Simulation summary

- Rb2SnSb2Se6 (space group P-3, No. 147): r2SCAN+rVV10 number of electrons in occupied 4p states per Rb atom 6.0, occupied Rb 4p band centre relative to the VBM -10.78 eV, number of electrons in occupied 5s states per Sn atom 1.3, occupied Sn 5s band centre relative to the VBM -7.63 eV, number of electrons in occupied 5p states per Sn atom 2.0, number of electrons in occupied 5s states per Sb atom 1.8
- SrCaZnGa (space group Amm2, No. 38): r²SCAN number of electrons in occupied 3d states per Zn atom 10, DOS-weighted average of E − EF over occupied Zn 3d states -7.21 eV, number of electrons in occupied 4s states per Ga atom 1.7, DOS-weighted average of E − EF over occupied Ga 4s states -5.81 eV, number of electrons in occupied 4p states per Ga atom 3.4, DOS-weighted average of E − EF over occupied Ga 4p states -1.39 eV
- InHf4N3 (space group P6_3/mmc, No. 194): r²SCAN number of electrons in occupied 5s states per In atom 1.1, DOS-weighted average of E − EF over occupied In 5s states -6.03 eV, number of electrons in occupied 5p states per In atom 2.2, DOS-weighted average of E − EF over occupied In 5p states -3.30 eV, number of electrons in occupied 5d states per Hf atom 2.6, DOS-weighted average of E − EF over occupied Hf 5d states -3.88 eV
- LiBe2PH2 (space group P2_1/m, No. 11): r²SCAN number of electrons in occupied 3p states per P atom 4.0, occupied P 3p band centre relative to the VBM -1.66 eV, number of electrons in occupied 1s states per H atom 1.0, occupied H 1s band centre relative to the VBM -4.75 eV